Computed values

crystal  symmetry  functional  remark  energy of mixing ΔE_mix (reference states: SiS2 and SnS2, both in space group I-42d) [meV per atom]
S4 Si1 Sn1  #82  PET-OMAD-S (machine-learned potential)  -  -16.54
S8 Si3 Sn1  #81  WC  doubtful: it includes the strain energy of another functional's geometry  -3.599